K₂LiSb in Cmcm by GGA-PBEsol (remark: without LO-TO splitting) → highest optical phonon frequency at Γ 451 cm-1